Calculations on an N atom (bonded to 2 C and Hf, and to Ta of the surface; N-C 1.47 to 1.48 Å, N-Hf 2.13 Å, N-surface Ta 2.37 Å) of intact adsorbed Hf(NEtMe)4 on distorted cubic TaN(100) without adsorbates (adsorbed at an areal density of 0.65/nm²) with r2SCAN ΔSCF on r2SCAN+rVV10 geometries (remark: not checked against measurements; the thin slab distorts; the surface is metastable, as it has a lower form; the slab is probably too thin, so it may be 0.4 eV off) yield an initial-state part of the N 1s shift (relative to N bonded to 2 C and Hf in gaseous Hf(NEtMe)4, after adding the adsorbate-free surface's work function) of 2.19 eV.

With r2SCAN ΔSCF on r2SCAN+rVV10 geometries, we obtain for an N atom (bonded to 2 C and Ta; one of 2 alike) of intact adsorbed Ta(NMe2)5 on bare Rh(111) (coverage 1.01 per nm²) (remark: not checked against measurements; at best metastable, as a reacted form is lower) an initial-state part of the N 1s shift (relative to N bonded to 2 C and Ta in gaseous Ta(NMe2)5, a mean over 5 such atoms, after adding the adsorbate-free surface's work function) of 1.82 eV.

Calculations on Ga-site Ir in wurtzite GaN [P6_3mc] (charge +2, atom: N with 1 Ir at 1.93 Å and 3 Ga at 2.02 Å, 1.9 Å from the defect) with r2SCAN ΔSCF (remark: such values missed their lab check) yield an initial-state term of ΔEB(N 1s) (defective minus perfect crystal) of 2.18 eV.

Calculations on a surface N atom (bonded to H and Si, and to V of the adsorbate; donating an H bond to N; level with the adsorbate-free surface's top heavy atom) beside the adsorbed product of the step N-H* + VOCl3 → N-VOCl2* + HCl on β-Si3N4 (0001) facet functionalized with NH2 at 6.0/nm² and NH at 6.0/nm² (adsorbed at an areal density of 0.67/nm²) with r2SCAN ΔSCF on r2SCAN+rVV10 geometries (remark: its lab check passed, but had no case like this; the product may have lower forms) yield a N 1s core-level shift excluding final-state screening, relative to the same line of the substrate of 1.52 eV.

With r2SCAN ΔSCF on r2SCAN+rVV10 geometries, we obtain for an N atom (in C8H24N4Ta; bonded to 2 C and Ta) of the adsorbed product of the step Ta(NMe2)5 → Ta(NMe2)4* + NMe2* on pristine W(110) (adsorbed at an areal density of 0.88/nm²) (remark: not checked against measurements; the product may have lower forms) an initial-state part of the N 1s shift (relative to N bonded to 2 C and Ta in gaseous Ta(NMe2)5, a mean over 5 such atoms, after adding the adsorbate-free surface's work function) of 2.24 eV.

Calculations on a surface N atom (bonded to H, and to C of the adsorbate; accepting 2 H bonds from N; 2.0 Å above the adsorbate-free surface's top heavy atom) beside reacted CO2 (turned into CHNO2 (with NH from the slab, on Ti)) on (111)-oriented TiN with one NH on every N site of the next growth layer (adsorbed at an areal density of 1.08/nm²) with r2SCAN ΔSCF on r2SCAN+rVV10 geometries (remark: its lab check passed, but had no case like this; an idealized termination; other products may be lower) yield a N 1s core-level shift excluding final-state screening, relative to the same line of the substrate of -1.51 eV.

With PBEsol ΔSCF on HSE06 geometries, we obtain for an N atom (bonded to 3 Si at 1.70 to 1.78 Å; 1.8 Å from the defect's centre; 3.7 Å into the amorphous Si3N4 from the interface at the N face (000-1) of Al0.25Ga0.75N) at a Si dangling bond (backed by three N) (charge 0; spin moment 1 μB; 5.1 Å into the amorphous Si3N4 from the interface at the N face (000-1) of Al0.25Ga0.75N) in a stack of Al0.25Ga0.75N capped with Si3N4 on its polar surfaces (remark: atoms' shifts narrowly missed their lab check; one small model of the interface) an initial-state N 1s binding energy shift relative to the same atom in the defect-free structure of 0.06 eV and a final-state contribution to the N 1s core-level shift relative to the same atom without the defect of -0.12 eV.